Computed values

According to r²SCAN+rVV10, BiMn₄Se₈ [#166] has a magnetisation μ0M of 0.56 T and a spin polarization ratio at the Fermi level of 100 %. At the r²SCAN level, GdY3(PO4)4 [Cm] shows a magnetisation μ0M of 0.28 T. At the r²SCAN level, Sr5Ga2Sb [I4/mcm] shows a magnetisation μ0M of 0.096 T and a spin polarization ratio at the Fermi level of 44 %. According to r²SCAN, Sc5Ag2 [Ibam] has a magnetisation μ0M of 0.067 T and a spin polarization ratio at the Fermi level of 38 %. According to r²SCAN, La4RuGe [C2/c] has a magnetisation μ0M of 0.032 T and a spin polarization ratio at the Fermi level of -11 %. At the r²SCAN+U level, Sr₂MnF₆ [#136] shows a magnetisation μ0M of 0.38 T. At the r²SCAN level, Y12Co6Au [Im-3] shows a magnetisation μ0M of 0.020 T and a spin polarization ratio at the Fermi level of 31 %. At the r²SCAN level, Ni₂Rh [#15] shows a magnetisation μ0M of 0.85 T and a spin polarization ratio at the Fermi level of -61 %. According to r²SCAN, AgCrTaS₄ [#74] has a magnetisation μ0M of 0.29 T and a spin polarization ratio at the Fermi level of 49 %. According to r²SCAN+rVV10, Tl₃AgU₂Te₆ [#12] has a magnetisation μ0M of 0.12 T and a spin polarization ratio at the Fermi level of 99 %. At the r²SCAN level, ScVFe [Imma] shows a magnetisation μ0M of 0.020 T and a spin polarization ratio at the Fermi level of -14 %. At the r²SCAN level, KEu(SO₄)₂ [#164] shows a magnetisation μ0M of 0.35 T.